Calculated properties

DFT (LDA) predicts that AuCu3-type In<sub>3</sub>Y (Pm-3m) has a bulk modulus of 71 GPa. DFT (PBE) predicts that HoCr12B6 (R-3m) has an enthalpy of formation of -0.1 eV per atom. DFT (LDA) gives molybdenum vanadium telluride (MoVTe<sub>4</sub>) (P-6m2) a net spin moment of 0.1 μB/atom. PBE+D3 predicts that cesium lutetium silver iodide (Cs<sub>2</sub>LuAgI<sub>6</sub>) (Fm-3m) has a harmonic average of the effective mass of holes over crystal directions of 0.487 mₑ. DFT (PBE) gives the Mo-Cu-Co compound MoCuCo<sub>2</sub> (P4/mmm) a theoretical VBM–CBM gap of 0.0 eV. Stillinger-Weber (force field) gives STeZn<sub>2</sub> (P3m1) (P3m1-type order, 38% pairs of dissimilar atoms) a cell volume per atom of 24 Å³ per atom. PET-MAD-S 1.6 (machine-learned potential) predicts that GeS<sub>4</sub>SbSc (I-4m2) has a cell volume per atom of 22 Å³ per atom. MACE-MPA-0 (machine-learned potential) predicts that tungsten hafnium oxide (WHf<sub>3</sub>O<sub>8</sub>) (C2/m) has an isotropic shear modulus μ (Hill approximation) of 78.38 GPa, a polycrystalline Young's modulus (Hill) of 208.7 GPa, a ν (Hill average) of 0.331, an isotropic aggregate V<sub>P</sub> of 5.800 km s⁻¹, a v<sub>t</sub> (polycrystal) of 2.913 km s⁻¹ and a θ<sub>D</sub> from elastic constants of 417.0 K. PBE+D3 predicts that magnesium mercury zinc selenide (MgHgZn<sub>3</sub>Se<sub>5</sub>) (R3m) (remark: doubtful: the cell isn't fully relaxed) has an electron band mass of 0.07 mₑ. DFT (PBE) predicts that WP (P-6m2) (+2% uniaxial strain along [11-20]) has a D(E) averaged from about 0.2 eV below to about 0.2 eV above E<sub>F</sub> of 0.422 states/eV per atom, an avg. Fermi velocity v<sub>F</sub> of 6.299 10⁵ m/s, an E<sub>strained</sub> − E<sub>unstrained</sub> of 4.785 meV/atom and a σ<sub>uniaxial</sub> (tensile > 0) of 5.253 GPa. In the lab, unstrained Zn2SiO4 (willemite, R-3) shows a band gap of 5.4 eV. DFT (PBE) predicts that zinc orthosilicate (Zn<sub>2</sub>SiO<sub>4</sub>) (I-42d) (+1.2% axial strain in the [001] direction) has a theoretical VBM–CBM gap of 2.8 eV. PBE+D3(BJ) predicts that ZrSnS2Se2 (P3m1) (-2% uniaxial strain along [1-100]) (remark: doubtful: the gap is so narrow that the bands may be inverted) has a harmonic average of the effective mass of holes over crystal directions of 0.298 mₑ. DFT (PBEsol) predicts that platinum cobalt silicide (PtCo<sub>7</sub>Si<sub>4</sub>) (Pmm2) has a cell volume per atom of 11 Å³ per atom. WC gives cadmium zinc oxide (CdZnO<sub>2</sub>) (Cm) (+2.25% [010]/[100] shear strain) (remark: doubtful: the gap is so narrow that the bands may be crossed or inverted) a theoretical minimum direct band gap of 0.068 eV. RPBE predicts that CdGe<sub>2</sub>MgP<sub>4</sub> (I-4) has an electron band mass of 0.12 mₑ. PET-OMat-S (machine-learned potential) gives ScAl7N8 (Cm) a cell volume per atom of 11 Å³ per atom. Tersoff (force field) gives Ge5Si3 (Pmm2) (-1.5% uniaxial strain along [100]) an E<sub>strained</sub> − E<sub>unstrained</sub> of 2.196 meV/atom and a σ<sub>uniaxial</sub> (tensile > 0) of -2.164 GPa. DFT (LDA) gives the Ni-Cu compound Ni<sub>2</sub>Cu<sub>3</sub> (C2/m) (uniaxial [100] strain of -3%, laterally clamped) (remark: doubtful: the average over energy may be far from the value at the Fermi level itself, and can even change the other way) a D(E) averaged from about 0.2 eV below to about 0.2 eV above E<sub>F</sub> of 0.787 states/eV per atom. In experiments on TiN (Fm-3m), the shear modulus is 176.2 GPa, the Young's modulus is 350 GPa, the C11 is 631 GPa (cubic), the C12 is 165 GPa (cubic) and the C44 is 163 GPa (cubic). DFT (PBEsol) predicts that δ-titanium(III) nitride has a D(E) averaged from about 0.2 eV below to about 0.2 eV above E<sub>F</sub> of 0.403 states/eV per atom, an isotropic shear modulus μ (Hill approximation) of 199.4 GPa, a polycrystalline Young's modulus (Hill) of 489.9 GPa, an elastic tensor component C<sub>11</sub> of 640.1 GPa, an elastic tensor component C<sub>12</sub> of 131.1 GPa and an elastic tensor component C<sub>44</sub> of 169.2 GPa. WC gives a two-dimensional (2D) nanosheet of Bi<sub>2</sub>SeTe<sub>2</sub> (in-plane ε<sub>xx</sub> = ε<sub>yy</sub> = +2%) a harmonic average of the effective mass of holes over crystal directions of 0.550 mₑ. In experiments on YAlO3 (perovskite, Pnma), the formation enthalpy is -1813.4 kJ/mol (298 K). SevenNet-0 (machine-learned potential) predicts that yttrium monoaluminate (YAlO<sub>3</sub>) (R-3) has an enthalpy of formation of -3.2 eV per atom. DFT (r2SCAN) predicts that the Cu-Al compound Cu<sub>15</sub>Al<sub>4</sub> (P4/mmm) (+3% (001) biaxial strain) (remark: doubtful) has an E<sub>strained</sub> − E<sub>unstrained</sub> of 8.347 meV/atom. GFN1-xTB (tight binding) gives CNTi<sub>2</sub> (R-3m) (+3% axial strain in the [1-100] direction) an E<sub>strained</sub> − E<sub>unstrained</sub> of 8.493 meV/atom and a σ<sub>uniaxial</sub> (tensile > 0) of 8.885 GPa. DFT (PBE) predicts that a two-dimensional (2D) nanosheet of platinum(IV) selenide (PtSe<sub>2</sub>) has a theoretical VBM–CBM gap of 1.4 eV. TPSS predicts that Cd<sub>2</sub>SeTe (P4/nmm) (starting structure Pmn2_1) has a D(E) averaged from about 0.2 eV below to about 0.2 eV above E<sub>F</sub> of 0.275 states/eV per atom. HSE03 gives a two-dimensional (2D) nanosheet of nickel monoxide (NiO) (in-plane ε<sub>xx</sub> = ε<sub>yy</sub> = +1.5%) (remark: doubtful: the cells may be in different spin or electronic states, so their differences needn't come from the stated change) a net spin moment of 0.8 μB/atom. DFT (r2SCAN) predicts that CdMnSeTe (Cm) (-0.75% axial strain in the [100] direction) has a net spin moment of 0.0 μB/atom. In the lab, unstrained LiTaO3 (R3c) shows a band gap of 4.7 eV. DFT (PBEsol) gives ferroelectric lithium metatantalate (R3c) ((0001)-plane biaxial strain: -4.5%, cell clamped out of plane) a theoretical VBM–CBM gap of 4.0 eV. PET-OMAD-S (machine-learned potential) gives Al2BP3 (C222) a cell volume per atom of 17 Å³ per atom. PET-OMat-S (machine-learned potential) predicts that tricopper germanide (Cu<sub>3</sub>Ge) (P-6m2) (-0.75% (0001) biaxial strain) has a cell volume per atom of 13 Å³ per atom. DFT (PBEsol) predicts that Ga2AlPAs2 (Cm) (-1% biaxial strain in the (001) plane) has an a-axis lattice constant of 12.98 Å, a unit-cell edge length b of 3.916 Å, a c of 5.629 Å, a D<sub>calc</sub> of 4.449 g/cm³, a mean nearest-neighbour distance of 2.383 Å and a shortest bond length from Ga to its first coordination sphere of 2.353 Å. DFT (PBEsol) predicts that aluminum gallium nitride (AlGa<sub>2</sub>N<sub>3</sub>) (Cmc2<sub>1</sub>) (+3.6% axial strain in the [010] direction) has an ε<sub>s</sub> of 10.